First-principles data

Q: What does DFT (PBEsol) give for a palladium-for-copper substitution (next to 12 Co, 3 Cu and 1 Nb) in monoclinic TiNbCo8Cu2 (Cm) (1-in-6 replacement)?
A: The energy of substitution is -0.66 eV.

Q: What does r2SCAN+D3(BJ)-ATM give for a niobium-for-copper substitution in stannite-type Cu2ZnGeTe4 (1-in-8 replacement)?
A: The energy of substitution is 1.48 eV.

Task: estimate the r2SCAN meta-GGA result for a zinc-for-aluminum substitution in monoclinic Sr2CaPt7Al2 (C2/m) (1-in-6 replacement).
Answer: energy of substitution 1.07 eV

Q: What does r2SCAN+SOC give for a chlorine-for-selenium substitution (next to 3 Ta) in a sheet of TaMoSe4 (1-in-24 replacement) (remark: doubtful: it includes the strain energy of another functional's geometry)?
A: The energy of substitution is -0.64 eV.

Q: What does vdW-DF2 give for a lithium-for-silver substitution in tetragonal La5Ag2Sb (I4/mcm) (1-in-8 replacement) (remark: doubtful: it includes the strain energy of another functional's geometry)?
A: The energy of substitution is 0.95 eV.

Task: estimate the r2SCAN meta-GGA result for a bismuth-for-selenium substitution in orthorhombic ordered PbSe0.5Te0.5 (Pmm2) (1-in-8 replacement).
Answer: energy of substitution 1.99 eV

Task: estimate the r2SCAN meta-GGA result for Ga substituting for Si (site 2 of 3) in WGeSi (Fmm2) (1 in 12).
Answer: energy of substitution 0.26 eV

Task: estimate the DFT (PBEsol) result for an oxygen-for-boron substitution in tetragonal Sc2CrIr5B2 (P4/mbm) (1-in-8 replacement).
Answer: energy of substitution 1.60 eV

Task: estimate the r2SCAN meta-GGA result for a tungsten-for-molybdenum substitution in layered hexagonal MgMoN2 (1-in-8 replacement).
Answer: energy of substitution -0.08 eV

Task: estimate the rev-vdW-DF2 result for a cadmium-for-silver substitution in tetragonal AgInSn2 (P4/mmm) (1-in-9 replacement) (remark: doubtful: it includes the strain energy of another functional's geometry).
Answer: energy of substitution 0.00 eV

Task: estimate the r2SCAN meta-GGA result for a tungsten-for-molybdenum substitution in tetragonal Ti2MoPd (P4/mmm) (1-in-8 replacement).
Answer: energy of substitution 0.32 eV

Task: estimate the DFT (PBEsol) result for a silver-for-cadmium substitution (site 1 of 3) in trigonal MgCd3Hg2Te6 (P3m1) (1-in-9 replacement).
Answer: energy of substitution 1.11 eV

Task: estimate the DFT (PBEsol) result for a tungsten-for-titanium substitution in r-TiAl2 (1-in-8 replacement).
Answer: energy of substitution 1.37 eV

Task: estimate the HSE06 hybrid DFT result for a carbon-for-nitrogen substitution in tetragonal LiCa2NSe (P4/mmm) (1-in-8 replacement).
Answer: energy of substitution 4.13 eV

Task: estimate the DFT-LDA result for an arsenic-for-antimony substitution in monoclinic BaMg2Sb2 (C2/c) (1-in-16 replacement) (remark: doubtful: it includes the strain energy of another functional's geometry).
Answer: energy of substitution -0.39 eV

Q: What does HSE06 hybrid DFT give for Sb substituting for Sn (site 2 of 3) in Mg4Pd2Sn5 (P2/m) (1 in 15) (remark: doubtful)?
A: The energy of substitution is 0.00 eV.

Task: estimate the HSE06 hybrid DFT result for a hafnium-for-tantalum substitution (site 2 of 2) in monoclinic TaSi2C3 (Cm) (1-in-6 replacement) (remark: doubtful: it includes the strain energy of another functional's geometry).
Answer: energy of substitution -0.84 eV

Task: estimate the r2SCAN meta-GGA result for an arsenic-for-sulfur substitution in orthorhombic K2CuVS4 (Fddd) (1-in-16 replacement).
Answer: energy of substitution 2.31 eV

Task: estimate the r2SCAN meta-GGA result for a strontium-for-calcium substitution in rhombohedral Ca2RhAl3 (R-3m) (1-in-8 replacement).
Answer: energy of substitution 0.59 eV

Q: What does PET-OMAD-S (machine-learned potential) give for a selenium-for-tellurium substitution in rhombohedral Sb3Te2 (R-3m) (1-in-26 replacement) (remark: doubtful: it relaxed to a cell whose proportions differ from the given one's by over 8%)?
A: The energy of substitution is -0.15 eV.

Task: estimate the HSE06 hybrid DFT result for As substituting for O in Mg2VO4 (Fd-3m) (1 in 16) (remark: doubtful: it includes the strain energy of another functional's geometry).
Answer: energy of substitution 7.17 eV

Q: What does DFT-LDA give for a cobalt-for-iron substitution in tetragonal FeCu4S4 (I-42m) (1-in-4 replacement) (remark: doubtful: it includes the strain energy of another functional's geometry)?
A: The energy of substitution is 0.75 eV.

Q: What does HSE06 hybrid DFT give for a germanium-for-carbon substitution (site 2 of 2) in monoclinic Hf4Ti2Al3C3 (C2/c) (1-in-6 replacement)?
A: The energy of substitution is 3.53 eV.

Task: estimate the r2SCAN+SOC result for La substituting for Ti in Ti2C (Fd-3m) (1 in 32).
Answer: energy of substitution 2.93 eV